First-principles data

With r2SCAN meta-GGA, we obtain for substitutional Ag on the Cu sublattice at the Al-terminated θ-CuAl2(001)/TiN(001) coincidence interface (1 solute per 0.72 nm², 1:4 surface unit cell match, twist angle 0°, TiN strain 0.3% and 0.3%) (remark: not checked against measurements; an idealized interface, with no sites tried inside the TiN) a ΔEFS of a substitutional solute, bulk CuAl2 site to CuAl2 fracture surface (negative if bound) of -0.44 eV.